1. U2KSe6 in Immm, (0 1 1) slab, top layer half a layer of K, then Se: r2SCAN+rVV10 surface energy σ 0.50 J/m^2
2. Ba3Si2B6O16 in P-1, (121) surface, ending in O over O and SiB2O5: r2SCAN meta-GGA E − E_VBM of occupied surface states 0.71 eV, bulk CBM minus lowest unoccupied surface-state energy 0.59 eV, directionally averaged tensile surface stress 0.9 N/m
3. SnZnAsP in I212121, O incorporated on the As sublattice (O(As)), in the growth that favours it most: r2SCAN with HSE06 band edges E_form (EF at midgap) 1.94 eV
4. Lu0.125Sc0.875VO4 in I41/amd, random-alloy phase: r2SCAN meta-GGA ΔH_mix 1.8 meV/atom, alloy interaction parameter 0.099 eV per shared site, theoretical density 4.11 g/cm³, excess volume relative to Vegard's law 0.0 %